Calculated properties

rev-vdW-DF2 gives splitting of Hf(NH$_2$)Cl$_3$* into HfCl$_3$* + NH$_2$* on the mixed hafnium/nitrogen-terminated HfN(100) surface (remark: this method puts whole depositions too far uphill; the program warned about an electronic state) a reaction energy (each species adsorbed separately) of 1.43 eV. r2SCAN+rVV10//rev-vdW-DF2 gives CCHC(C)CH(C)O* → CCHC(C)CHO* + C* on Ru(10$\bar{1}$1) (remark: not checked against measurements) a reaction energy (each species adsorbed separately) of -1.20 eV.